Within HSE06, N3Sc2Y (P4/nmm) is found to have a computed band gap of 0.99 eV. Within HSE06, La2SiZn(0 1 0) surface (P21/m) (slab thickness = 6.2 Å) (remark: doubtful: it includes the strain energy of another functional's geometry) is found to have a surface energy of 0.98 J/m². Within r2SCAN+D3(BJ), a free-standing 2D crystal of Pt3Se7TaTe (Pm) (2-layer stack) is found to have a mean distance to the nearest neighbour of 2.519 Å, a height between the outermost atoms of 9.485 Å and a mean spacing of the layers of 5.794 Å. Within PET-OMAD-S (machine-learned potential), Mg2Sc2Zr (I4/mmm) is found to have a volume of 22.8 Å³ per atom. Neutral Sc_{Rh} in Ni4RhSc (F-43m) (24-atom supercell, elemental reference states) was studied in SCAN+rVV10 (remark: doubtful: it includes the strain energy of another functional's geometry), where its formation energy equals -1.76 eV. Neutral Br_{I} in BrCl2IMn2 (Cm) (cell size N_atoms = 24) was studied in r2SCAN, where its net spin moment of the cell equals 0.000 μB and its largest spin moment on one atom equals 4.526 μB. Mo substituting for Ta in TaCr2 (Fd-3m) (12.5% Mo) was studied in r2SCAN, where its density of states within about 0.4 eV of the Fermi level equals 1.020 states/eV per atom. Within v2-sregTM, V substituting for Ti in TiTaAlC (P-6m2) (1 in 8) is found to have a density of states within about 0.4 eV of the Fermi level of 0.352 states/eV per atom. Within PBEsol, Au5Mg3PdZn3 (Imm2) is found to have a mean distance from Au to its 12 nearest neighbours of 2.886 Å. Neutral V_{Co} (14-fold site) in CoGePt (P3m1) (cell size N_atoms = 36) was studied in r2SCAN (remark: doubtful: it relaxed to a cell whose proportions differ from the given one's by over 8%), where its density of states within about 0.4 eV of the Fermi level equals 0.490 states/eV per atom, its spin polarisation near the Fermi level equals -36.93 %, its net spin moment of the cell equals 13.74 μB and its largest spin moment on one atom equals 1.811 μB. HfCo4Ga3 (P4/mmm) was studied in PBEsol, where its volume equals 12.3 Å³ per atom. Within HSE06, iridium diphosphide (P21/c) is found to have a formation energy of -0.92 eV per atom. In2Pd6Sc3Y (Immm) was studied in PBEsol, where its transverse speed of sound in a polycrystal equals 2.046 km/s and its elastic Debye temperature equals 263.4 K. Within r2SCAN+SOC, BBa2Ge2Ir2 (C2/m) is found to have a density of states within about 0.2 eV of the Fermi level of 0.336 states/eV per atom. Co5Ta6W (Immm) was studied in PBEsol (remark: not the ground state), where its net magnetic moment equals 0.62 μB per atom. Within r2SCAN, Cd_{Ga} in GaTi3Zn2 (C2/m) (1/6 substitution) is found to have a substitution energy of 1.38 eV. Within PBEsol, Au_{Pt} (8-fold site) in Ga6LaPt4 (P-6m2) (1/12 substitution) is found to have a substitution energy of 0.84 eV. Within vdW-DF-cx, neutral H_{i} in stillwellite-type lead borophosphate (cell size N_atoms = 24) is found to have a computed widest gap near the Fermi level of 4.045 eV and a computed gap between filled and empty levels of 0.000 eV. Within r2SCAN, Au2BaBiSb (P4/nmm) is found to have a density of states within about 0.2 eV of the Fermi level of 0.397 states/eV per atom. Within rVV10, GePdPt(1 0 0) surface (I-4m2) (slab thickness = 9.9 Å) is found to have a density of states within about 0.2 eV of the Fermi level of 0.447 states/eV per atom. Within HSE06+D3(BJ), O4TaW (Cm) is found to have a computed band gap of 0.00 eV. Within r2SCAN+SOC, FIRb (I4/mmm) is found to have a formation energy of -1.99 eV per atom. Within BEEF-vdW, a free-standing 2D crystal of Ca2I6Mn (R-3) (2-layer stack) is found to have an electron affinity of 4.25 eV. Rh2AgAuP4O16 (C2/m) was studied in BEEF-vdW, where its density of states within about 0.4 eV of the Fermi level equals 0.479 states/eV per atom and its largest spin moment on one atom equals 0.001 μB. Neutral B_{Si} in T2-B2SiTa5 (cell size N_atoms = 32) was studied in rev-vdW-DF2, where its density of states within about 0.4 eV of the Fermi level equals 0.402 states/eV per atom. Li substituting for Cu in a sheet of CuGeO3 (1 in 6) was studied in r2SCAN, where its substitution energy equals -1.84 eV. Within HSE12s, a (110)-oriented film of GeNiTi (thickness t ≈ 8 Å (ordered-cell indices), Si substitution at the outermost Ge sites) is found to have an ionization potential of 4.13 eV. AlNbRu3Ti (Amm2) was studied in r2SCAN, where its density of states within about 0.2 eV of the Fermi level equals 0.173 states/eV per atom. The (0001) surface of Nb3Se4 (P63/m) (6.9 Å film) was studied in r2SCAN, where its surface energy equals 1.01 J/m². H2Na2Ni3O10P2 (P-1) was studied in r2SCAN, where its lattice constant a equals 4.938 Å, its lattice constant b equals 5.647 Å and its lattice constant c equals 7.648 Å. Within r2SCAN+rVV10, O_{F} (site 1 of 3) in F5MnSr (C2/c) (1/20 substitution) (remark: not the ground state; doubtful: it includes the strain energy of another functional's geometry) is found to have a substitution energy of 2.05 eV. Au2CaSi2(1 0 0) surface (I4/mmm) (slab thickness = 10.8 Å) was studied in r2SCAN, where its surface energy equals 0.99 J/m².